{"formula": "zinc-blende ZnS", "sg": "F-43m", "observed": "band gap 3.84 eV (β, zincblende)", "xc": "r2SCAN+D3(BJ)-ATM", "calculated widest DOS gap near the Fermi level E_F [eV]": 2.754, "calculated electronic gap between occupied and empty levels [eV]": 2.754}